Compound & Symmetry & Method & Result \\
\hline
CmNbO$_4$ & P2/c, no. 13 & DFT (r2SCAN) & electron effective mass m$_e$* at 2° to [10$\bar{1}$] 1.8 mₑ; [101]-direction electron mass 3.0 mₑ; electron effective mass m$_e$* along the b direction 3.3 mₑ \\
Cs$_4$GaBr$_7$ & C2, no. 5 & r2SCAN+rVV10 & electron effective mass at 5° from the a axis 1.1 mₑ; electron effective mass m$_e$* along the b direction 2.0 mₑ; electron effective mass in a direction tilted 5 degrees from the perpendicular to the ab plane 2.4 mₑ \\